crystal; space group; system; functional; remark; result
Al1 La2 Mn1 O6; No. 123; at 8 GPa; DFT-r2SCAN; -; "density of states within about 0.2 eV of the Fermi level 0.079 states/eV per atom; spin polarisation near the Fermi level 73.39 %; largest spin moment on one atom 3.234 μB"
Au1 Cu1 Sn8; No. 21; (100)-plane biaxial strain: -3.6%; DFT-PBEsol; -; density of states within about 0.2 eV of the Fermi level 0.413 states/eV per atom
Hf1 Si1 Sm1; No. 139; at 4 GPa; DFT-PBE; -; "density of states within about 0.2 eV of the Fermi level 2.933 states/eV per atom; spin polarisation near the Fermi level 76.77 %; largest spin moment on one atom 5.662 μB"
B1 C1 Ru1; No. 187; -; DFT-PBEsol; not the ground state; "density of states within about 0.2 eV of the Fermi level 0.859 states/eV per atom; spin polarisation near the Fermi level -2.45 %; largest spin moment on one atom 0.544 μB"
Hf1 Ta2; No. 227; -; WC+SOC; -; density of states within about 0.2 eV of the Fermi level 1.944 states/eV per atom
C1 N3 Nb4; No. 65; +1.5% [001]/[100] shear strain; DFT-r2SCAN; -; "density of states within about 0.2 eV of the Fermi level 0.373 states/eV per atom; energy relative to the unstrained cell 1.663 meV/atom; shear stress 3.332 GPa"
Al7 Co1; No. 47; (001)-plane biaxial strain: +0.5%; DFT-r2SCAN; -; density of states within about 0.2 eV of the Fermi level 0.327 states/eV per atom
Zr4GeAlC2; P-6m2; -; DFT-PBE; -; density of states within about 0.2 eV of the Fermi level 0.373 states/eV per atom